the gas-phase dissociative electron attachment e⁻ + OsOCl4 → OsCl4⁻ + O
functional: CCSD(T)//ωB97X-D3(BJ)
remark: not checked against measurements; a large triples correction
thermochemical onset at 0 K: 0.66 eV

gas-phase dissociative ionization e⁻ + Cr(CO)5(CNMe) → Cr(CO)4(CNMe) + CO⁺ + 2 e⁻, CNMe: methyl isocyanide
functional: PBE0-D3(BJ)//ωB97X-D3(BJ)
thermochemical onset at 0 K: 15.84 eV

gas-phase dissociative electron attachment e⁻ + CrCpF → CrF + Cp⁻
functional: CCSD(T)//ωB97X-D3(BJ)
remark: not checked against measurements
thermochemical onset at 0 K: 1.62 eV

gas-phase ion-pair formation e⁻ + Mo(CO)4(py) → Mo(CO)3(py)⁻ + CO⁺ + e⁻, py: pyridine
functional: B2GP-PLYP-D3(BJ)//ωB97X-D3(BJ)
remark: not checked against measurements
thermochemical onset at 0 K: 14.30 eV